First-principles data

HfCu<sub>2</sub>Te<sub>2</sub>Se (space group C2/m), tellurium antisite on the selenium site, growth conditions most conducive to defect formation by r2SCAN with HSE06 band edges -> formation energy with Fermi level in mid gap -0.01 eV
TlBiTe2 (space group R-3m), Tl vacancy by hybrid DFT (HSE06) -> transition level above valence band (0/-1) 0.00 eV, transition level below conduction band (0/-1) 0.67 eV
CsErCdTe3 (space group Cmcm), Er on Cd's site by r2SCAN+rVV10 with HSE06 band edges (remark: further charges may be stable) -> unpaired electrons outside 4f shells (charge +1) 0.00, unpaired electrons outside 4f shells (charge 0) 1
güggenite (MgCu<sub>2</sub>O<sub>3</sub>), (001) surface plane, top layer Mg, then O and 2 Cu by DFT (r2SCAN) -> theoretical gap at face 0.91 eV
lacunar spinel Mo<sub>4</sub>GaSe<sub>8</sub>(111) surface, top layer Mo, then 3 Se by DFT (r2SCAN) -> work function 3.6 eV
alpha-Al2O3 (space group R-3c), Y on Al's site next to interstitial O by hybrid DFT (HSE06) (remark: Y_Al–O_i(-2) is lower with its parts further apart) -> net spin moment (charge -2) 0 μB
LaH<sub>6</sub>P<sub>3</sub>O<sub>6</sub>(001) surface (space group P-1), top layer O, then H<sub>2</sub>P and H by DFT (r2SCAN) -> outer atoms move out from slab middle (O) -1.40 Å
SiC (space group P63mc), Cr migration by the interstitial mechanism, 4H, charge +1, unpaired electrons: 1 by hybrid DFT (HSE06) (remark: If the spin changes on the way, to 3 unpaired electrons, the barrier in r2SCAN could be as low as 3.01 eV; If the spin changes on the way, to 3 unpaired electrons, the barrier in HSE06 could be as low as 3.01 eV; If the spin changes on the way, to 5 unpaired electrons, the barrier in r2SCAN in the smaller cell could be as low as 3.12 eV) -> migration barrier (within the (0 0 1) plane) 3.40 eV